First-principles data

harmonic transition-state theory on optB88-vdW//rev-vdW-DF2 run on reaction Cu(hfac)(cod)* → Cu(cyclo[CH2CH2CHCHCH2CHCHCH])(hfac)* + H* on Al-terminated θ-CuAl2(001) precovered with 1.6 hfac per nm², 1.83 nm² cell, cod: 1,5-cyclooctadiene, hfac: hexafluoroacetylacetonate (remark: the same calculation in rev-vdW-DF2 missed its lab check on clean surfaces' barriers; the surface itself rearranges; the layer rearranges into a higher form than its reference, and a lower one may exist; an adsorbed state may be short-lived; it may split as it lands; the barrier may be far too high, as the path may not begin at the reactant's lowest pose; the barrier may be too low, as DFT didn't follow the whole path; may be too fast, as any rise to the separated fragments isn't counted) finished: base-10 logarithm of the forward reaction rate constant in s⁻¹ at 200 °C = -4.7, base-10 logarithm of the forward reaction rate constant in s⁻¹ at 300 °C = -1.5, base-10 logarithm of the forward reaction rate constant in s⁻¹ at 400 °C = 0.7
harmonic transition-state theory on RPBE//rev-vdW-DF2 run on the reaction HCOOH* → HCOO* + H* on Rh(211) precovered with 1.7 (EtCp) per nm², 1.78 nm² cell finished: base-10 logarithm of the forward reaction rate constant in s⁻¹ at 200 °C = 11.1, base-10 logarithm of the forward reaction rate constant in s⁻¹ at 300 °C = 11.5, base-10 logarithm of the forward reaction rate constant in s⁻¹ at 400 °C = 11.7, log₁₀(k_−1/s⁻¹), reverse step, per site with θ = 1 for each reacting adsorbate, T = 300 °C = 3.1
harmonic transition-state theory on RPBE//rev-vdW-DF2 run on Ir(C2H5)(CO)3* fragmentation step giving Ir(CO)3* + C2H5* on an Ir(111) slab (remark: a ligand is bound by another atom than usual) finished: base-10 logarithm of the forward reaction rate constant in s⁻¹ at 300 °C = 1.1, base-10 logarithm of the forward reaction rate constant in s⁻¹ at 400 °C = 2.7
harmonic transition-state theory on rev-vdW-DF2 run on elementary step acac* → CH3CCHC(CH3)O* + O* on CoSi2(110) terminated by both Co and Si, acac: acetylacetonate (remark: this method missed its lab check on barriers) finished: base-10 logarithm of the forward reaction rate constant in s⁻¹ at 200 °C = 7.5, base-10 logarithm of the forward reaction rate constant in s⁻¹ at 300 °C = 8.5, base-10 logarithm of the forward reaction rate constant in s⁻¹ at 400 °C = 9.2, log₁₀(k_−1/s⁻¹), reverse step, per site with θ = 1 for each reacting adsorbate, T = 300 °C = -2.9
harmonic transition-state theory on r2SCAN+rVV10//rev-vdW-DF2 run on reaction Mo(CH2CHCH2)Cp(CO)2* → MoCp(CO)2* + CH2CHCH2* on Mo(321) precovered with 1.8 (Cp) per nm², supercell area of 1.67 nm² (remark: the same calculation in rev-vdW-DF2 missed its lab check on clean surfaces' barriers; an adsorbate's ring lies on the surface, and has nearly left its metal; it may split as it lands; the barrier may be far too high, as the path may not begin at the reactant's lowest pose; DFT didn't follow the whole path; may be too fast, as any rise to the separated fragments isn't counted) finished: base-10 logarithm of the forward reaction rate constant in s⁻¹ at 200 °C = 4.0, base-10 logarithm of the forward reaction rate constant in s⁻¹ at 300 °C = 5.8, base-10 logarithm of the forward reaction rate constant in s⁻¹ at 400 °C = 7.1
harmonic transition-state theory on RPBE//rev-vdW-DF2 run on reaction Ta((CH3)3CN)* → Ta* + (CH3)3CN* on Al-terminated Al3Ta(110) precovered with 17.2 Al per nm², supercell area of 1.4 nm² (remark: the surface itself rearranges; the layer rearranges into a higher form than its reference, and a lower one may exist; an adsorbed state may be short-lived; the barrier may be far too high, as the path may not begin at the reactant's lowest pose; a lower path, on which other bonds change too, may exist; only an estimate, as no saddle converged) finished: base-10 logarithm of the forward reaction rate constant in s⁻¹ at 200 °C = -8.7, base-10 logarithm of the forward reaction rate constant in s⁻¹ at 300 °C = -4.8, base-10 logarithm of the forward reaction rate constant in s⁻¹ at 400 °C = -2.0
harmonic transition-state theory on RPBE//rev-vdW-DF2 run on reaction SiN(CH3)2* → N(CH3)2* + Si* on Mo/Si-terminated tetragonal MoSi2(110) finished: base-10 logarithm of the forward reaction rate constant in s⁻¹ at 200 °C = 7.2, base-10 logarithm of the forward reaction rate constant in s⁻¹ at 300 °C = 8.2, base-10 logarithm of the forward reaction rate constant in s⁻¹ at 400 °C = 9.0, log₁₀(k_−1/s⁻¹), reverse step, per site with θ = 1 for each reacting adsorbate, T = 300 °C = 5.9
harmonic transition-state theory on rev-vdW-DF2 run on loss of the cyclic C(CHCH3)CHCHCHCHCH ligand from adsorbed Ru(cyclo-C(CHCH3)CHCHCHCHCH) to the Ru(10-11) surface, leaving Ru* (remark: this method missed its lab check on barriers; an adsorbate's ring lies on the surface, and has nearly left its metal; close to its periodic image, so may depend on the cell's size) finished: base-10 logarithm of the forward reaction rate constant in s⁻¹ at 200 °C = 0.9, base-10 logarithm of the forward reaction rate constant in s⁻¹ at 300 °C = 2.9, base-10 logarithm of the forward reaction rate constant in s⁻¹ at 400 °C = 4.3